Computed values

gas-phase dissociative ionization e⁻ + Cp → C5H4 (SMILES [C]1C=CC=C1) + H⁺ + 2 e⁻, parent molecule: cyclopentadienyl radical | ωB97M-V//ωB97X-D3(BJ) (remark: not checked against measurements) | thermodynamic energy threshold E_thr at 0 K: 18.30 eV
EI fragmentation HfF₄(C₂H₄) + e⁻ → [C₂H₄]⁺ + HfF₄ + 2e⁻ (gas phase) | ωB97M-V//ωB97X-D3(BJ) (remark: not checked against measurements) | thermodynamic energy threshold E_thr at 0 K: 10.60 eV
the gas-phase ion-pair formation e⁻ + Si2H5(NiPr2) → SiH2(NiPr2)⁺ + SiH3⁻ + e⁻, parent molecule: (diisopropylamino)disilane | ωB97M-V//ωB97X-D3(BJ) (remark: not checked against measurements) | thermodynamic energy threshold E_thr at 0 K: 7.64 eV
gas-phase electron–CrO₂Cl collision process yielding the CrO₂⁺ fragment ion, a neutral Cl atom and 2 free electrons | r2SCAN-D4//ωB97X-D3(BJ) (remark: not checked against measurements; the double hybrid and the other functionals disagree) | thermodynamic energy threshold E_thr at 0 K: 13.58 eV
gas-phase ion-pair formation e⁻ + Se(tBu)Cl → Se(tBu)⁺ + Cl⁻ + e⁻ | ωB97M-V//ωB97X-D3(BJ) (remark: not checked against measurements) | thermodynamic energy threshold E_thr at 0 K: 7.56 eV
gas-phase ion-pair dissociation e⁻ + NbF₅(CO) → NbF₄(CO)⁺ + F⁻ + e⁻ | B2GP-PLYP-D3(BJ)//ωB97X-D3(BJ) (remark: not checked against measurements) | thermodynamic energy threshold E_thr at 0 K: 9.69 eV
dissociative electron ionisation of an isolated IrF₄ molecule giving neutral IrF₃, F⁺ and 2 outgoing electrons | ωB97M-V//ωB97X-D3(BJ) (remark: not checked against measurements) | thermodynamic energy threshold E_thr at 0 K: 21.19 eV
the gas-phase ion-pair formation e⁻ + GeMe(CF3) → Ge(CF3)⁺ (rearranged) + CH3⁻ + e⁻ | r2SCAN-D4//ωB97X-D3(BJ) (remark: not checked against measurements) | thermodynamic energy threshold E_thr at 0 K: 10.13 eV